{"formula": "[WO(C2O4)(OH)(H2O)2] in aqueous solution", "case": "distorted octahedral, doublet, ligand bound by 2 carboxyl O; ligand, in any protonation state: oxalate", "xc": "ωB97M-V/SMD//B3LYP-D4 with no outer waters", "smallest Wiberg index between tungsten and a coordinated carboxyl oxygen": 0.47, "largest Wiberg bond index between W and a carboxyl O of the ligand": 0.56, "W–O(oxo) WBI": 1.86, "Wiberg bond order of the W–hydroxide bond": 0.79, "lowest W–O(H2O) WBI": 0.21, "largest W–water Wiberg bond order": 0.37}